First-principles data

At the DFT-r2SCAN level, Ta2CaS4 in Pnnm shows a density of 6.35 g/cm³ and a cohesive energy of 5.84 eV/atom. According to r2SCAN+U+rVV10, Na2CrCl4 in C2/c has a density of 2.32 g/cm³ and an energy above competing phases of 52 meV/atom. At the DFT-r2SCAN level, Ru3PaNdSi3 in P4/nmm (no spin) shows a density of 8.87 g/cm³ and a states at Fermi level of 0.549 per eV per atom. According to DFT-PBE, Os2TaZrSi2 in Pmn2_1 has a density of 12.55 g/cm³, an energy above competing phases of 19 meV/atom, a cohesive energy of 7.40 eV/atom and a states at Fermi level of 0.48 per eV per atom. At the DFT-r2SCAN level, KCuF4 in P4/mbm shows a density of 3.60 g/cm³ and a cohesive energy of 3.57 eV/atom. At the DFT-r2SCAN level, ScCu5S4 in P2/m shows a density of 5.09 g/cm³, an energy above competing phases of 46 meV/atom and a cohesive energy of 4.22 eV/atom. At the DFT-r2SCAN level, BeCaGe in P4/nmm shows a density of 3.62 g/cm³, an energy above competing phases of 66 meV/atom, a cohesive energy of 3.70 eV/atom and a states at Fermi level of 0.10 per eV per atom. According to r2SCAN+U, CaFeF4 in I4/mcm has a density of 3.75 g/cm³ and an energy above competing phases of 46 meV/atom. At the DFT-PBE level, KB5C in Ima2 shows a density of 2.47 g/cm³, an energy above competing phases of 23 meV/atom and a cohesive energy of 5.82 eV/atom. According to DFT-r2SCAN, Li2Gd2InSn in P-4m2 has a density of 6.32 g/cm³, a cohesive energy of 3.15 eV/atom and a states at Fermi level of 0.525 per eV per atom. According to HSEsol, ThSbSe in P4/nmm has a density of 9.26 g/cm³ and an energy above competing phases of 27 meV/atom. At the DFT-r2SCAN level, Ru2O5 in C2/c shows a density of 6.33 g/cm³, an energy above competing phases of -4 meV/atom, a cohesive energy of 4.86 eV/atom and a states at Fermi level of 0.05 per eV per atom. At the DFT-r2SCAN level, LuPd2Sn in Fm-3m shows a density of 11.36 g/cm³, an energy above competing phases of -42 meV/atom, a cohesive energy of 4.84 eV/atom and a states at Fermi level of 0.40 per eV per atom. According to r2SCAN+rVV10, HgLiCsS2 in Cmme has a density of 5.00 g/cm³ and a cohesive energy of 2.93 eV/atom. According to r2SCAN+rVV10, TaI3Br in P-1 has a density of 6.13 g/cm³, an energy above competing phases of 8 meV/atom and a cohesive energy of 3.50 eV/atom. According to DFT-r2SCAN, Mo5Sb4 in I4/m has a density of 9.01 g/cm³, an energy above competing phases of 55 meV/atom, a cohesive energy of 4.20 eV/atom and a states at Fermi level of 0.56 per eV per atom. According to r2SCAN+rVV10, HfBiKS4 in Cm has a density of 4.63 g/cm³, an energy above competing phases of 18 meV/atom and a cohesive energy of 4.51 eV/atom. According to DFT-r2SCAN, RbNaRu2O6 in R3 has a density of 4.14 g/cm³, an energy above competing phases of 11 meV/atom and a cohesive energy of 4.54 eV/atom. According to DFT-r2SCAN, ZnBaOSe in P6_3mc has a density of 5.37 g/cm³, an energy above competing phases of 38 meV/atom and a cohesive energy of 4.19 eV/atom. At the DFT-PBE level, Mn2CuO4 in Fd-3m shows a density of 5.62 g/cm³, an energy above competing phases of 26 meV/atom, a cohesive energy of 4.82 eV/atom and a states at Fermi level of 0.27 per eV per atom. Experimentally, it has a density of 5270 kg/m³. At the DFT-PBE level, WCoBa2O6 in Fm-3m shows a density of 7.52 g/cm³, an energy above competing phases of 45 meV/atom and a cohesive energy of 5.89 eV/atom. At the DFT-PBE level, mu-Nb6Co7 in R-3m shows a density of 9.03 g/cm³, an energy above competing phases of 6 meV/atom, a cohesive energy of 6.11 eV/atom and a states at Fermi level of 1.23 per eV per atom. At the r2SCAN+U+rVV10 level, brownmillerite Co2Sr2O5 in Pnma shows a density of 5.31 g/cm³, an energy above competing phases of 36 meV/atom and a states at Fermi level of 0.31 per eV per atom. According to DFT-r2SCAN, Mn3FeSi6 in P2 has a density of 5.14 g/cm³, an energy above competing phases of 175 meV/atom, a cohesive energy of 4.35 eV/atom and a states at Fermi level of 0.23 per eV per atom.